Computed values

When the (110) surface of Li2PdIn [F-43m] (4.5 Å film) is calculated with DFT-LDA, the DOS within ~0.2 eV of EF is 0.353 states/eV per atom.
When a (11-20)-oriented CN₂V₂Zr surface [P3m1] (9.1 Å thick layer) is calculated with PW91, the DOS within ~0.2 eV of EF is 0.527 states/eV per atom.